crystal	space group	functional	largest on-site spin moment [μ_B]
Ga6EuNa	P4/mmm, tetragonal	PBE	6.456